Calculations on C2H2N6O4 (space group P2_1/c, #14) (under 4 GPa pressure) with r2SCAN+D3(BJ) yield a minimum optical phonon frequency ω_min at the Γ point (imaginary modes negative) of 49.60 cm^-1.